Computed values

| Compound | Case | Method | Remark | Result |
|---|---|---|---|---|
| amorphous In-Ga-Zn-O (In:Ga:Zn = 1:3:6) | O atom (bonded to 1 Ga and 2 Zn; 2.94 Å from the defect) at an O vacancy (charge 0; the missing O was bonded to 2 Ga and 1 Zn; nearest metals Ga at 1.0 Å, Ga at 2.0 Å, Zn at 2.4 Å, Zn at 3.1 Å and Zn at 3.6 Å) | HSE06 on r2SCAN geometries | such values missed their lab check; a learned potential made the glass | ¹⁷O quadrupolar coupling constant C_Q 4.82 MHz |
| amorphous In-Ga-Zn-O (In:Ga:Zn = 1:3:2) | O atom (bonded to 3 Ga; 2.90 Å from the defect) at an O vacancy (charge 0; the missing O was bonded to 1 In and 2 Ga; nearest metals Ga at 1.8 Å, In at 1.8 Å, Ga at 2.8 Å, Ga at 3.3 Å and Zn at 3.3 Å) | r²SCAN | such values missed their lab check; a learned potential made the glass | ¹⁷O quadrupolar coupling constant C_Q 5.11 MHz; electric-field-gradient (EFG) asymmetry η 0.22 |
| amorphous indium gallium oxide with an atomic In:Ga ratio of 1:2 | O atom (bonded to 2 In and 1 Ga; 3.24 Å from the defect) at an O vacancy (charge +2; the missing O was bonded to 1 In and 3 Ga; nearest metals Ga at 1.8 Å, Ga at 2.3 Å, In at 2.8 Å, Ga at 3.2 Å and Ga at 3.5 Å) | r²SCAN | such values missed their lab check; a learned potential made the glass | ¹⁷O quadrupolar coupling constant C_Q 6.27 MHz; electric-field-gradient (EFG) asymmetry η 0.40 |
| amorphous In-Ga-Zn-O (In:Ga:Zn = 3:1:1) | O atom (bonded to 1 In, 1 Ga and 1 Zn at 1.82 to 2.04 Å), sample 5, generated by quenching, no defect introduced | r²SCAN | such values missed their lab check; a learned potential made the glass | ¹⁷O quadrupolar coupling constant C_Q 5.11 MHz; electric-field-gradient (EFG) asymmetry η 0.43 |
| amorphous In-Ga-Zn-O (In:Ga:Zn = 2:1:3) | O atom (bonded to 1 In and 3 Zn at 1.85 to 2.25 Å), sample 5, generated by quenching, no defect introduced | r²SCAN | such values missed their lab check; a learned potential made the glass | ¹⁷O quadrupolar coupling constant C_Q 3.46 MHz; electric-field-gradient (EFG) asymmetry η 0.48 |
| amorphous indium zinc oxide with an atomic In:Zn ratio of 2:1 | O atom (bonded to 3 In and 1 Zn; 3.96 Å from the defect) at interstitial H (charge -1; as H on metal; nearest metals In at 1.9 Å, In at 1.9 Å, In at 2.5 Å, In at 3.1 Å and In at 3.4 Å) | LAK on r2SCAN geometries | such values missed their lab check; a learned potential made the glass; the structure isn't a minimum in HSE06; usually not the lowest form at this charge; includes a lasting rearrangement of the glass; the sign means little, as η is near 1 | ¹⁷O quadrupolar coupling constant C_Q -1.44 MHz |
| amorphous Ga-Zn oxide (Ga:Zn = 1:1) | O atom (bonded to 2 Ga and 2 Zn; 3.03 Å from the defect) at an O vacancy holding one H (charge +1; as H on metal; the missing O was bonded to 1 Ga and 2 Zn; nearest metals Zn at 1.6 Å, Zn at 1.9 Å, Ga at 2.8 Å, Ga at 3.2 Å and Ga at 3.4 Å) | HSE06 on r2SCAN geometries | such values missed their lab check; a learned potential made the glass; includes a lasting rearrangement of the glass; the sign means little, as η is near 1 | ¹⁷O quadrupolar coupling constant C_Q 3.11 MHz |
| amorphous In-Ga-Zn-O (In:Ga:Zn = 2:3:1) | O atom (bonded to 1 In and 2 Ga; 2.68 Å from the defect) at an O vacancy holding two H (charge 0; as two H on metals; the missing O was bonded to 1 In and 2 Ga; nearest metals Ga at 2.0 Å, In at 2.1 Å, Ga at 2.5 Å, In at 3.0 Å and Ga at 3.4 Å) | LAK on r2SCAN geometries | such values missed their lab check; a learned potential made the glass | ¹⁷O quadrupolar coupling constant C_Q 4.83 MHz |